r2SCAN+rVV10 run on thiophene adsorbed on bare CoSi2(111), ending in a Si-Co-Si trilayer, adsorbed as the whole molecule, 0.91 per square nanometre (remark: not checked against measurements) finished: E_slab+ads − E_slab − E_ads,free = -1.46 eV
r2SCAN+rVV10//rev-vdW-DF2 run on adsorbed PtF6 on the Si-terminated (011) facet of PtSi (axes chosen so that b < a < c) (remark: the same calculation in rev-vdW-DF2 missed its lab check; some starts fell apart, so it may be short-lived) finished: chemisorption or physisorption energy (negative if bound) = -7.24 eV, reaction energy of formation from solid platinum, gaseous HF and gaseous H2 = 1.54 eV
r2SCAN+rVV10 run on SiH4 adsorbed on amorphous InGaZnO4 with 6.9 OH per nm², coverage 0.86 per nm², intact (remark: not checked against measurements; one small patch, and a learned potential made the glass; the surface is metastable, as it has a lower form) finished: E_slab+ads − E_slab − E_ads,free = -0.37 eV
HSE06-D3//r2SCAN+rVV10 run on CO2 adsorbed on hydroxylated bixbyite Y2O3(111), with 3.1 bridging OH per nm², coverage 0.52 per nm², intact (remark: not checked against measurements) finished: E_slab+ads − E_slab − E_ads,free = -1.82 eV